DFT results

With DFT (PBE), we obtain for monoclinic LaYTa₂O₈ [C2] a hole mass (harmonic mean over directions) of 1.927 m_e, a shear modulus (Hill average) of 57.53 GPa and a Young's modulus (Hill average) of 150.8 GPa. Calculations on BiSbSe3 [Cm] with PBE+D3(BJ) (remark: doubtful: the gap is so narrow that the bands may be inverted) yield a hole mass (harmonic mean over directions) of 0.352 m_e.